Simulation summary

Crystal, Symmetry, Method, L* value, Redness (a*), Color parameter b*, Metric chroma C*ab
Eu-Ag compound EuAg5, "P6/mmm, hexagonal", DFT (r2SCAN), 90, -1, 6, 7
Sr3Pd6PtB2 (strontium palladium platinum boride), "R-3m, rhombohedral", DFT (r2SCAN), 77, 0.00, 2, 2